beta-trisilicon tetranitride [P6<sub>3</sub>/m, No. 176], gold dopant on a silicon site (Au<sub>Si</sub>), charge +1, spin 1, about C1 symmetry, nucleus: N with 2 Si at 1.74 to 1.75 Å and 1 Au at 2.04 Å, 2.98 Å from the atom with the most spin | r²SCAN on HSE06 geometries (remark: in a test radical the isotropic part was over 25% off the all-electron value) | ¹⁴N Fermi contact hyperfine constant: 8.13 MHz | ¹⁴N dipolar HFCC A<sub>dip</sub> (A∥ = A<sub>iso</sub> + 2A_dip): 4.28 MHz